Simulation summary

We ran r2SCAN on NbRhSn (F-43m) (uniaxial ε_[111] = +1.5%, ε<sub>⊥</sub> = 0) and found that its strain-induced change in total energy is 3.305 meV/atom and its axial stress under uniaxial loading (tensile positive) is 3.840 GPa.
We ran MACE-MPA-0+D3(BJ) (machine-learned potential) on Sc<sub>3</sub>InN<sub>4</sub> (Pm-3m) (uniaxial ε_[111] = -3%, ε<sub>⊥</sub> = 0) and found that its strain-induced change in total energy is 13.87 meV/atom and its axial stress under uniaxial loading (tensile positive) is -13.14 GPa.
When cubic Na<sub>3</sub>Sb (uniaxially strained by +1% along [001]) is calculated with vdW-DF3-opt1, the strain-induced change in total energy is 0.074 meV/atom and the axial stress under uniaxial loading (tensile positive) is 0.092 GPa.
We ran N12 on CsRb<sub>2</sub>KH<sub>4</sub> (P4/mmm) (under biaxial strain of -4.5% in the (001) plane) and found that its strain-induced change in total energy is 12.30 meV/atom and its avg. in-plane stress (+ = tension) is -1.611 GPa.
We ran PBEsol on Cu3Au-type Pt<sub>3</sub>Ni (+4.5% shear, axes [110] and [001]) (remark: doubtful) and found that its strain-induced change in total energy is 10.61 meV/atom.
When Cs2AuAs (Cmcm) (+0.75% biaxial strain in the (001) plane) is calculated with PET-MAD-S 1.6 (machine-learned potential), the strain-induced change in total energy is 0.429 meV/atom and the avg. in-plane stress (+ = tension) is 0.242 GPa.
We ran SevenNet-l3i5 (machine-learned potential) on SrMn<sub>2</sub>Sb<sub>2</sub> (P-3m1) (under biaxial strain of -2% in the (0001) plane) (remark: not the ground state) and found that its strain-induced change in total energy is 3.633 meV/atom and its avg. in-plane stress (+ = tension) is -1.001 GPa.
We ran r2SCAN on rhombohedral BaTiO<sub>3</sub> (under biaxial strain of +1.6% in the (11-20) plane) and found that its strain-induced change in total energy is 5.103 meV/atom and its avg. in-plane stress (+ = tension) is 3.769 GPa.
We ran rSCAN on Al<sub>2</sub>Se<sub>2</sub>Te (I4<sub>1</sub>md) (uniaxial ε_[100] = -4.5%, ε<sub>⊥</sub> = 0) and found that its strain-induced change in total energy is 13.07 meV/atom and its axial stress under uniaxial loading (tensile positive) is -3.173 GPa.
When chalcopyrite CuGaS<sub>2</sub> (uniaxially strained by -2% along [110]) is calculated with r2SCAN, the strain-induced change in total energy is 2.541 meV/atom and the axial stress under uniaxial loading (tensile positive) is -2.193 GPa.
When InGaAl3N5 (R3m) (+3% biaxial strain in the (0001) plane) is calculated with PET-OMAD-S (machine-learned potential), the strain-induced change in total energy is 23.85 meV/atom and the avg. in-plane stress (+ = tension) is 10.47 GPa.
When In2BP3 (I-4m2) (+3% uniaxial strain along [001], other dimensions held) is calculated with r2SCAN, the strain-induced change in total energy is 8.926 meV/atom and the axial stress under uniaxial loading (tensile positive) is 4.740 GPa.
We ran PBEsol+D3(BJ) on AgSnSb (F-43m) (uniaxial ε_[001] = +2.25%, ε<sub>⊥</sub> = 0) and found that its strain-induced change in total energy is 3.455 meV/atom and its axial stress under uniaxial loading (tensile positive) is 2.104 GPa.
We ran rVV10 on Sb<sub>4</sub>S<sub>3</sub>SeTe<sub>2</sub> (R3m) (+3.6% shear, axes [11-20] and [1-100]) and found that its strain-induced change in total energy is 2.865 meV/atom and its shear stress σ<sub>s</sub> is 0.892 GPa.
When Mg<sub>5</sub>SeTe<sub>4</sub> (I-4m2) (under biaxial strain of -2% in the (001) plane) is calculated with PBEsol, the strain-induced change in total energy is 2.881 meV/atom and the avg. in-plane stress (+ = tension) is -0.734 GPa.
We ran GFN1-xTB (tight binding) on Ti3C2N (P-3m1) (+2.4% uniaxial strain along [1-100], other dimensions held) and found that its strain-induced change in total energy is 7.409 meV/atom and its axial stress under uniaxial loading (tensile positive) is 9.557 GPa.